[r2SCAN] PbBi2Nb2O9 in I4/mmm: net magnetization = 0.00 Bohr magnetons per atom
[r2SCAN] CsNbS₂ in R3m: net magnetization = 0.00 Bohr magnetons per atom
[r2SCAN] Pt₃CdGa₂ in R3m: net magnetization = 0.00 Bohr magnetons per atom
[PBEsol] AcTe in Fm3̄m: net magnetization = 0.00 Bohr magnetons per atom
[r2SCAN+rVV10] Sn₄OSe₃ in Pmn2₁: net magnetization = 0.00 Bohr magnetons per atom
[r2SCAN] ZrNi₂Zn in Fm3̄m: net magnetization = 0.00 Bohr magnetons per atom
[r2SCAN+rVV10] GeSbAsO₆ in P312: net magnetization = 0.00 Bohr magnetons per atom
[r2SCAN] MgNiSb in Pnma: net magnetization = 0.00 Bohr magnetons per atom
[r2SCAN] Hf₂MoTc in Fm3̄m: net magnetization = 0.00 Bohr magnetons per atom
[r2SCAN+rVV10] In3Si2H2S3 in P21/m: net magnetization = 0.00 Bohr magnetons per atom
[r2SCAN] inverse perovskite Ba₃PbO: net magnetization = 0.00 Bohr magnetons per atom
[PBEsol] titanium tin carbide (Ti₂SnC) in R3m: net magnetization = 0.00 Bohr magnetons per atom
[r2SCAN] TiPdB in Cmcm: net magnetization = 0.00 Bohr magnetons per atom
[PBEsol] titania (TiO₂) in C2/m: net magnetization = 0.00 Bohr magnetons per atom
[r2SCAN+rVV10] SrTa2O2Cl8 in P4/nnc: net magnetization = 0.00 Bohr magnetons per atom
[r2SCAN+rVV10] CaBi₂Te₄ in R3̄m: net magnetization = 0.00 Bohr magnetons per atom
[r2SCAN+rVV10] ZnBe₂I₄Br₂ in P4̄n2: net magnetization = 0.00 Bohr magnetons per atom
[r2SCAN+rVV10] KMn₄SbSe₃ in I4mm: net magnetization = 0.00 Bohr magnetons per atom
[r2SCAN] TlGe₃TeI₅ in P3m1: net magnetization = 0.00 Bohr magnetons per atom
[r2SCAN] NeCaF₂ in Fm3̄m: net magnetization = 0.00 Bohr magnetons per atom
[r2SCAN] Pd₂Cu₃Zn₄In in R3̄m: net magnetization = 0.00 Bohr magnetons per atom
[r2SCAN] Pb2O(CO3) in P212121: net magnetization = 0.00 Bohr magnetons per atom
[r2SCAN] ScTaSn in I4/mmm (remark: the magnetic order is undecided): net magnetization = 0.07 Bohr magnetons per atom
[r2SCAN+rVV10] RbBiZnTe₃ in Cmcm: net magnetization = 0.00 Bohr magnetons per atom